First-principles data

| Formula | Space group | System | Functional | Remark | Result |
|---|---|---|---|---|---|
| gaseous Ge(OH)2 | - | name: dihydroxogermanium | ωB97M-V without VV10//ωB97X-D3(BJ) | - | permanent dipole moment (PDM) 2.03 D |
| aqueous cleavage of the Al-O bond of Al(OH)2(H2O)-OSi(OH)3 (a cluster model of a silicate of Al) by oxalic acid | - | microsolvated by 3 extra waters, 1 mol/L etchant, metal binds the entering ligand first | ωB97M-V/SMD//B3LYP-D4 | this method missed its lab check; the change with temperature is unreliable; the metal has fewer neighbors than in many solids, so may react far more easily than its film; the metal may hold too few waters; ωB97M-V's barriers on metals are below measured ones; forms with a further bridge, which can be much lower, were left out | Gibbs free energy of activation ΔG‡ at 80 °C for the greatest climb from the reactants or any previously reached minimum 57.2 kJ mol⁻¹; decadic logarithm of the Eyring–Polanyi rate per bond in s⁻¹ at 80 °C with etchant at 1 mol dm⁻³ 4.4 |
| tetragonal tungsten silicide | #139 | B_Si | r²SCAN | - | relaxation volume in a 225-site supercell -5.3 Å^3; shortest defect–Si distance 2.38 Å; off-center displacement of the B defect atom 0.16 Å; Bader charge of the B defect atom -0.56 e |
| gas-phase dissociative electron attachment e⁻ + Mo(allyl)2 → Mo(allyl)⁻ + allyl | - | - | B2GP-PLYP-D3(BJ)//ωB97X-D3(BJ) | not checked against measurements; a ground state's spin is unsure | thermodynamic threshold (T = 0 K) 2.78 eV |
| F segregant at the O-terminated Cu(111)/SiO2(0001) coincidence interface (SiO2 as α-quartz) | - | one impurity atom per 0.66 nm², near-coincidence match of 4:1 surface cells, in-plane rotation 0°, misfit accommodated by straining SiO2 2.8% and 2.8% | GGA-PBEsol | not checked against measurements; an idealized interface, with no sites tried inside the SiO2 | lowest segregation energy, referenced to a substitutional site in bulk Cu (negative values favour segregation) -2.07 eV |
| a-SiBCN containing 8 at.% H (Si28B24N54C8H10 cell) | - | reaction Si-C + H2 → Si-H + H-C of one molecule with one Si-C bond, for one 1.82 Å bond between the attacked Si (bound to 3 N, 1 C) and the leaving C (bound to 1 B, 2 Si, at 106° and 133° to the bond), selected for a low-energy transition state | r2SCAN+rVV10 | not checked against measurements; the glass is a bond-switching model; other bonds change too; this glass's gap and easiest reactions may be those of defects; counted from a lower form of the glass | pre-reactive complex energy relative to the separated reactants (free molecule and empty glass) -0.18 eV |
| clean molybdenum (110) surface | - | inhibitor layer of pyridine (bound by pyridine → C5H4N* + ½ H2), 1.54 nm² supercell | optB88-vdW//r2SCAN+rVV10 | r2SCAN+rVV10 missed its lab check on layers' densities and losses | saturation density of molecules, until sites are exhausted or further molecules bind over 2.0 eV more weakly than the first 4.6 molecules per nm² |
| Mo in place of one Pt atom in the top plane of the Pt(111) surface | - | - | r2SCAN+rVV10 on rescaled rev-vdW-DF2 geometries | the same calculation in rev-vdW-DF2 missed its lab check on pure metals | E_sub (Mo replacing Pt, solid Mo and Pt as references) -0.84 eV; ΔE_seg (this site minus the equivalent site at 4.6 Å depth) 1.05 eV |
| acid ionization [PtCl2(OH)2(H2O)2](aq) ⇌ H⁺(aq) + [PtCl2(OH)3(H2O)]⁻(aq) | - | - | PBE0-D3(BJ)/SMD//B3LYP-D4 with 12 explicit outer waters | the same calculation in ωB97M-V/SMD missed its lab check; the method's mean absolute error on like measurements is 2.2 log units | acid dissociation exponent at 25 °C 2.0 |
| gas-phase dissociation B(vinyl)3⁺ → B(vinyl)2 + C2H3⁺ | - | - | ωB97M-V//ωB97X-D3(BJ) | not checked against measurements | dissociation energy at 0 K 4.10 eV |
| one N atom replacing one O atom in a-InGaZnO4 | - | on O site, pre-defect bond distances to Ga/Zn/Zn = 1.83/1.93/1.96 Å, EC − EF = 0, w.r.t. ½N2 and ½O2 | HSE | a learned potential made the glass; not checked against measurements, and a related check on crystals missed; one site in one model | defect formation energy E^f[X^q] for q = -1 3.69 eV |
| amorphous In-Ga-Zn-O (In:Ga:Zn = 2:1:2) | - | O atom (bonded to 1 Ga and 3 Zn; 3.37 Å from the defect) at an O vacancy (charge 0; the missing O was bonded to 1 In, 1 Ga and 2 Zn; nearest metals Zn at 1.6 Å, Ga at 1.8 Å, Zn at 1.8 Å, In at 2.9 Å and Zn at 3.4 Å) | r²SCAN | not checked against measurements; a learned potential made the glass; with the core hole its sign may differ | initial-state contribution to the O 1s binding energy shift from the average over O atoms in the defect-free film 0.07 eV; initial-state contribution to the O 1s binding energy shift, referenced to the same atom with no defect present -0.17 eV |
| orthorhombic Ti3Pt5 | #72 | geometry optimized at the r²SCAN level, axis convention a < c < b | PBEsol + Boltzmann transport with a constant relaxation time | the same calculation in r2SCAN missed its lab check on Hall coefficients for a constant mean free path | ordinary RH (B ∥ a, B → 0, 295 K) 2.45 ×10⁻¹⁰ m³/C; ordinary Hall effect (OHE) coefficient in a weak b-axis magnetic field at 295 K (negative for electrons) 3.14 ×10⁻¹⁰ m³/C; low-field ordinary Hall coefficient RH at 295 K for B ∥ c 4.12 ×10⁻¹⁰ m³/C; low-field ordinary Hall constant at 295 K, averaged over field directions (positive if hole-like) 3.24 ×10⁻¹⁰ m³/C |
| GB diffusion of Ge in the Σ5 (310)[001] symmetric tilt GB of fcc Au | - | - | r²SCAN | this method missed its lab check; may depend on the cell's width | energy difference between the Ge interstitial or interstitialcy and the most stable state of Ge there 0.20 eV |
| amorphous Si3N4 with 4.3 NH2 and 4.3 NH per nm² | - | reaction N-[C4H8O]* + HfI4 → N-HfI3* + [C4H8O]I* at a full inhibitor layer of butanal (bound by butanal → C4H8O*; 0.9 per nm²), 1.16 nm² cell, gas at 10 Pa | transition-state theory on rev-vdW-DF2//r2SCAN+rVV10 | not checked against measurements; an unconfirmed saddle; its edge-sharing tetrahedra may be unusually reactive; one patch of a glass that a learned potential made; the product can fall back, so it assumes a further step that takes 1 s; the slab has a lower form; with estimated vibrations | log10 of the site-normalised net rate (s⁻¹) at 150 °C, parallel reactions not considered -1.1; log10 of the site-normalised net rate (s⁻¹) at 250 °C, parallel reactions not considered -1.9; log10 of the site-normalised net rate (s⁻¹) at 350 °C, parallel reactions not considered -4.0 |
| O-O dimer formed by self-trapped holes (peroxide, defect charge +2) in an amorphous oxide with cation ratio In:Ga:Zn = 3:2:1 | - | residing within a few Å of an O atom with states at the top of the valence band, original first shell: 2 Zn at 1.89 and 1.95 Å, 1 In at 2.00 Å | r²SCAN | a learned potential made the glass; not checked against measurements, and a related check on crystals missed; one site in one model; the holes would rather be in the valence band | (2+/0) transition level below the conduction band 1.47 eV; (2+/0) transition level above the valence band -0.05 eV |
| amorphous In-Ga-Zn oxide (In:Ga:Zn = 3:1:2) | - | O atom (bonded to 1 In, 2 Ga and 1 Zn; 2.67 Å from the defect) at an O vacancy holding two H (charge 0; as two H on metals; the missing O was bonded to 2 In and 1 Ga; nearest metals In at 1.8 Å, Ga at 2.1 Å, In at 2.4 Å, Ga at 3.1 Å and Zn at 3.4 Å) | LAK on r2SCAN geometries | such values missed their lab check; a learned potential made the glass; includes a lasting rearrangement of the glass; the sign means little, as η is near 1 | ¹⁷O QCC (C_Q) -2.29 MHz |
| anatase modification of TiO2 | - | -2% biaxially strained (112) film, C2/c structure, axes as in the parent anatase cell, a ≤ b, single-domain fixed-strain response at 0 K | r2SCAN+rVV10 with PBEsol's Born charges and ε∞ | this method missed its lab check | mean zero-frequency dielectric permittivity ε(0) 44.3; static out-of-plane permittivity 54.8; static dielectric tensor component εaa 53.0; zero-frequency dielectric constant for E ∥ b 53.0; static permittivity εc 27.0 |
| vacancy on an O site in a stack of amorphous Ta2O5 with TiN(001) electrodes on both sides | - | site in the amorphous Ta2O5 film with 3 Ta bonds, 5.1 Å from the electrode's outermost plane at interface 1, 8.6×10¹³ cm⁻² | HSE | one site in one model; includes a wider rearrangement of the stack; not checked against measurements | defect formation energy at the electrode Fermi level, referenced to O2 molecules 5.39 eV; scavenging energy to move this site's O into the electrode (negative if favourable), on an inner site of the electrode's N, which is pushed towards the interface or into it 6.27 eV; reaction energy for O scavenging from this site by an existing N vacancy in the electrode (negative = exothermic) 1.22 eV; energy cost of taking O from this site to the nearer interface (negative = energy gain) 2.10 eV |
| arsenic-doped 2H-WSe2 (P63/mmc) at a doping level of 6.7×10²⁰ atoms/cm³ (2.08% Se-site substitution) | - | layered bulk crystal, periodic neutral dopants, pristine r2SCAN+rVV10 cell, no SOC | HSE06 on r2SCAN+rVV10 geometries | this method missed its lab check | calculated carrier-induced bandgap shift at matched hole density (undoped host, uniform neutralising background) -0.030 eV |
| the reaction SiH4* + Cl* → SiH3* + HCl* on Si-terminated CoSi2(111) | - | - | harmonic transition-state theory on optB88-vdW//rev-vdW-DF2 | the same calculation in rev-vdW-DF2 missed its lab check on barriers; an adsorbed state has a lower form, perhaps behind a barrier; only an estimate, as no saddle converged | log10(kf/s⁻¹) at 200 °C, per site at unit coverages 6.6; log10(kf/s⁻¹) at 300 °C, per site at unit coverages 7.6; log10(kf/s⁻¹) at 400 °C, per site at unit coverages 8.2 |
| Sn in place of one W atom in the top plane of the W(110) surface | - | - | rev-vdW-DF2 | this method missed its lab check on pure metals | substitutional defect formation energy with chemical potentials from solid α-Sn and solid W -1.33 eV; ΔE_seg (this site minus the equivalent site at 4.4 Å depth) -3.12 eV |
| the aqueous half-reaction [PtCl3(OH)3]²⁻ + 2 H⁺ + 2 e⁻ ⇌ [PtCl3(OH)]²⁻ + 2 H2O | - | - | r2SCAN-D4/SMD//B3LYP-D4 with 12 explicit outer waters | the method's mean absolute error on like measurements is 0.30 V | E°_red (vs. SHE) 0.80 V |
| reaction cyclo[CH2CH2CH2CHCHCH]* → chd* + H* on Al-terminated γ-TiAl(110) | - | chd: 1,3-cyclohexadiene | harmonic transition-state theory on RPBE//rev-vdW-DF2 | - | log10 of the forward rate coefficient in s⁻¹ at 200 °C 2.2; log10 of the forward rate coefficient in s⁻¹ at 300 °C 4.2; log10 of the forward rate coefficient in s⁻¹ at 400 °C 5.5; log10 kb (s⁻¹ per site, unit coverages) at 300 °C 4.4 |